DFT (r2SCAN) gives ordered Na0.5Li0.5MnO2 [Imma, No. 74] a maximum local spin moment of 4.120 μB. DFT-PBEsol predicts that VTa3C4 [C2/m, No. 12] (C2/m atomic arrangement) has a crystal density of 12.68 g/cc and a ⟨dNN⟩ of 2.165 angstrom. rev-vdW-DF2 gives ordered Sn0.5Ge0.5 [F-43m, No. 216] a cell volume per atom of 30.3 Å^3/atom. DFT-PBEsol predicts that VBC [P-6m2, No. 187] (same cell size and shape as MoBC) has an electronic density of states near the Fermi level (within about 0.2 eV) of 0.687 states/eV per atom and an average vF of 3.431 10⁵ m/s.